Calculations on La₂YPd₂AgIn₃ (space group Amm2) with r²SCAN yield a distance between the nearest silver and indium atoms of 2.84 Å, a distance between the nearest palladium and indium atoms of 2.90 Å, a distance between the nearest yttrium and palladium atoms of 3.08 Å and a distance between the nearest lanthanum and palladium atoms of 3.11 Å.